r2SCAN+rVV10 and r2SCAN predicts that monoclinic GeAs (space group C2/m, #12) has a wavenumber of the most intense infrared band of 256 1/cm, an intensity of the strongest infrared line of 48.6 km/mol, a total IR intensity of 114 km/mol and a frequency of the highest polar LO mode of 302 1/cm. DFT-r2SCAN gives Mg14CuCaO16 (space group Pmmm, #47) (temperature: 300 K) an ω at 50% κph accumulation (100 nm grains) of 139 1/cm and an ω at 90% κph accumulation (100 nm grains) of 358 1/cm. DFT-r2SCAN gives rock-salt MgSe an RMS displacement per Cartesian direction of Mg atoms at 0 K of 6.2 pm, an RMS displacement per Cartesian direction of Mg atoms at 300 K of 10.8 pm, an RMS displacement per Cartesian direction of Se atoms at 0 K of 4.3 pm and an RMS displacement per Cartesian direction of Se atoms at 300 K of 9.1 pm. DFT-r2SCAN gives AlLiK2H6 (space group R-3m, #166) a phonon free energy at 50 K of 123 meV per atom, a phonon free energy at 100 K of 121 meV per atom, a phonon free energy at 200 K of 115 meV per atom, a phonon free energy at 298 K of 103 meV per atom, a phonon free energy at 600 K of 41 meV per atom and a phonon free energy at 1000 K of -87 meV per atom. HSE06 + spin-orbit coupling gives positive charge carriers (holes) in Engel's salt (KMgH9C2O10) (remark: The holes are so heavy that they may hop rather than move in bands, which the calculation assumes) a peak relaxation-time-normalized power factor at 300 K of 4.4 ×10¹⁰ W/(m K² s), a peak relaxation-time-normalized power factor at 600 K of 2.8 ×10¹⁰ W/(m K² s) and a peak relaxation-time-normalized power factor at 900 K of 2.2 ×10¹⁰ W/(m K² s). DFT-r2SCAN predicts that chalcopyrite-type CuPN2 has a powder d_eff of 4.74 pm/V, a max. d_SHG (all polarizations parallel) of 6.47 pm/V and a Miller's delta of 0.036 pm/V. r2SCAN + spin-orbit coupling gives electron carriers in CTAS (TaAl3Ca3Si2O14) (remark: The electrons are so heavy that they may hop rather than move in bands, which the calculation assumes) an absolute Seebeck coefficient S(T = 900 K) at doping level N = 1e+18 cm⁻³ of -801 uV/K, an absolute Seebeck coefficient S(T = 900 K) at doping level N = 1e+19 cm⁻³ of -602 uV/K, an absolute Seebeck coefficient S(T = 900 K) at doping level N = 1e+20 cm⁻³ of -403 uV/K and an absolute Seebeck coefficient S(T = 900 K) at doping level N = 1e+21 cm⁻³ of -198 uV/K. DFT-HSE06 predicts that ScKHBP2O9 (space group P-1, #2) has an electronic part of the relative permittivity (εel) of 2.55, an index of refraction of 1.60, a Δn of 0.024, a reflectivity below the band gap of 0.053 and an electronic contribution to the polarizability of 14.6 Å³ per formula unit. DFT-r2SCAN predicts that Ga7Pd3 (space group Im-3m, #229) has an intrinsic resistivity at 300 K of 18.0 μΩ·cm. DFT-r2SCAN predicts that ZnSnAsP (space group Cc) has a second-order elastic constant C11 of 128 GPa, a second-order elastic constant C12 of 25.1 GPa, a second-order elastic constant C13 of 50.2 GPa, a second-order elastic constant C22 of 128 GPa, a second-order elastic constant C23 of 50.3 GPa and a second-order elastic constant C33 of 105 GPa. DFT-r2SCAN gives LaSbF8 (space group P21/m, #11) a pressure dependence ∂νi/∂P of the highest-frequency vibration of 2.4 cm-1/GPa, a Grueneisen coefficient of the highest-lying vibrational mode of 0.11, a smallest Gruneisen parameter of phonon modes at 50 cm-1 and above of -1.8 and an elastic bulk modulus of 30 GPa. HSE06 + spin-orbit coupling predicts that electron carriers in SrTeSe2 (space group Pm, #6) has an absolute Seebeck coefficient S(T = 900 K) at doping level N = 1e+18 cm⁻³ of -473 uV/K, an absolute Seebeck coefficient S(T = 900 K) at doping level N = 1e+19 cm⁻³ of -354 uV/K, an absolute Seebeck coefficient S(T = 900 K) at doping level N = 1e+20 cm⁻³ of -187 uV/K and an absolute Seebeck coefficient S(T = 900 K) at doping level N = 1e+21 cm⁻³ of -85 uV/K.